According to GGA-PBEsol, Y$_2$PTe [R-3m] has a product of resistivity and electron mean free path, averaged over directions of 19.74 10⁻¹⁶ Ω m², a ρλ figure of merit for basal-plane transport of 15.59 10⁻¹⁶ Ω m², a ρ$_{0λ}$ along c of 42.20 10⁻¹⁶ Ω m², a ν$_{VRH}$ of 0.240, a longitudinal sound speed in the polycrystalline material of 5.089 km s⁻¹ and a transverse elastic wave velocity in the polycrystal of 2.978 km s⁻¹.

At the r²SCAN level, Ba$_2$ZnCd [P4/mmm] (remark: doubtful) shows a product of resistivity and electron mean free path, averaged over directions of 15.69 10⁻¹⁶ Ω m².

According to GGA-PBEsol, HfPtAg$_2$ [I4/mmm] has a product of resistivity and electron mean free path, averaged over directions of 17.93 10⁻¹⁶ Ω m², a ρλ figure of merit for basal-plane transport of 13.38 10⁻¹⁶ Ω m², a ρ$_{0λ}$ along c of 56.20 10⁻¹⁶ Ω m², a ν$_{VRH}$ of 0.357, a longitudinal sound speed in the polycrystalline material of 4.071 km s⁻¹ and a transverse elastic wave velocity in the polycrystal of 1.919 km s⁻¹.

According to GGA-PBEsol, NiAlCu2 [I-4m2] has a product of resistivity and electron mean free path, averaged over directions of 7.768 10⁻¹⁶ Ω m², a ρλ figure of merit for basal-plane transport of 8.721 10⁻¹⁶ Ω m², a ρ$_{0λ}$ along c of 6.376 10⁻¹⁶ Ω m², a ν$_{VRH}$ of 0.340, a longitudinal sound speed in the polycrystalline material of 5.731 km s⁻¹ and a transverse elastic wave velocity in the polycrystal of 2.824 km s⁻¹.

According to GGA-PBEsol, ZrAuZn$_2$ [P4/mmm] has a product of resistivity and electron mean free path, averaged over directions of 8.539 10⁻¹⁶ Ω m², a ρλ figure of merit for basal-plane transport of 7.047 10⁻¹⁶ Ω m², a ρ$_{0λ}$ along c of 14.81 10⁻¹⁶ Ω m², a ν$_{VRH}$ of 0.350, a longitudinal sound speed in the polycrystalline material of 4.155 km s⁻¹ and a transverse elastic wave velocity in the polycrystal of 1.997 km s⁻¹.

At the GGA-PBEsol level, Y$_2$PtCu [P4/mmm] shows a product of resistivity and electron mean free path, averaged over directions of 9.525 10⁻¹⁶ Ω m², a ρλ figure of merit for basal-plane transport of 9.956 10⁻¹⁶ Ω m², a ρ$_{0λ}$ along c of 8.766 10⁻¹⁶ Ω m², a ν$_{VRH}$ of 0.329, a longitudinal sound speed in the polycrystalline material of 4.138 km s⁻¹ and a transverse elastic wave velocity in the polycrystal of 2.088 km s⁻¹.

According to GGA-PBEsol, Ba$_2$ZnGa [P4/mmm] has a product of resistivity and electron mean free path, averaged over directions of 18.04 10⁻¹⁶ Ω m², a ρλ figure of merit for basal-plane transport of 20.52 10⁻¹⁶ Ω m², a ρ$_{0λ}$ along c of 14.52 10⁻¹⁶ Ω m², a ν$_{VRH}$ of 0.219, a longitudinal sound speed in the polycrystalline material of 3.089 km s⁻¹ and a transverse elastic wave velocity in the polycrystal of 1.853 km s⁻¹.

According to GGA-PBEsol, HfTiNbZn [P4mm] has a product of resistivity and electron mean free path, averaged over directions of 8.220 10⁻¹⁶ Ω m², a ρλ figure of merit for basal-plane transport of 6.690 10⁻¹⁶ Ω m², a ρ$_{0λ}$ along c of 15.15 10⁻¹⁶ Ω m² and a ν$_{VRH}$ of 0.386.

At the GGA-PBEsol level, V2MoPd [P4/mmm] shows a product of resistivity and electron mean free path, averaged over directions of 7.502 10⁻¹⁶ Ω m², a ρλ figure of merit for basal-plane transport of 7.423 10⁻¹⁶ Ω m², a ρ$_{0λ}$ along c of 7.666 10⁻¹⁶ Ω m², a ν$_{VRH}$ of 0.351, a longitudinal sound speed in the polycrystalline material of 5.925 km s⁻¹ and a transverse elastic wave velocity in the polycrystal of 2.842 km s⁻¹.

According to GGA-PBEsol, Zr$_2$CSn [R-3m] has a product of resistivity and electron mean free path, averaged over directions of 12.73 10⁻¹⁶ Ω m², a ρλ figure of merit for basal-plane transport of 10.26 10⁻¹⁶ Ω m², a ρ$_{0λ}$ along c of 24.60 10⁻¹⁶ Ω m², a ν$_{VRH}$ of 0.290, a longitudinal sound speed in the polycrystalline material of 5.367 km s⁻¹ and a transverse elastic wave velocity in the polycrystal of 2.918 km s⁻¹.

At the GGA-PBEsol level, CaNiCu$_2$ [R3m] shows a product of resistivity and electron mean free path, averaged over directions of 11.93 10⁻¹⁶ Ω m², a ρλ figure of merit for basal-plane transport of 9.715 10⁻¹⁶ Ω m², a ρ$_{0λ}$ along c of 21.95 10⁻¹⁶ Ω m², a ν$_{VRH}$ of 0.298, a longitudinal sound speed in the polycrystalline material of 4.596 km s⁻¹ and a transverse elastic wave velocity in the polycrystal of 2.467 km s⁻¹.

According to GGA-PBEsol, MgZrGa2 [P4/mmm] has a product of resistivity and electron mean free path, averaged over directions of 14.38 10⁻¹⁶ Ω m², a ρλ figure of merit for basal-plane transport of 14.94 10⁻¹⁶ Ω m², a ρ$_{0λ}$ along c of 13.38 10⁻¹⁶ Ω m², a ν$_{VRH}$ of 0.220, a longitudinal sound speed in the polycrystalline material of 5.435 km s⁻¹ and a transverse elastic wave velocity in the polycrystal of 3.255 km s⁻¹.